formula, symmetry, system, theory, average outward displacement of the defect's nearest neighbors [Å], greatest distance moved by any host atom [Å]
Rh4SrSi3, No. 123, "neutral V_Sr center, 32-site supercell", DFT (r2SCAN), -0.017, 0.050
ZrHfCN, No. 99, "neutral V_Hf center (next to 4 C and 2 N), 48-site supercell", DFT (r2SCAN), 0.087, 0.126
Al2CuPt2Ru, No. 115, "neutral V_Al center (site 2 of 2), 24-site supercell", DFT (r2SCAN), 0.022, 0.238
Bi3ScO6, No. 14, "neutral V_O center (site 1 of 3), 40-site supercell", DFT (r2SCAN), -0.199, 0.680
IrV2C, No. 194, "neutral vanadium-on-iridium antisite, 32-site supercell", DFT (r2SCAN), 0.002, 0.017
SnHf2Pb3O9, No. 156, "neutral V_Hf center (site 1 of 2), 30-site supercell", DFT (r2SCAN), 0.156, 0.884
AuCu14Al, Amm2, "neutral Cu vacancy (site 2 of 7), 48-atom cell", DFT (r2SCAN), -0.026, 0.042
Sn6InCuAu4, No. 146, "neutral V_Au center (site 4 of 4), 24-site supercell", DFT (r2SCAN), -0.076, 0.191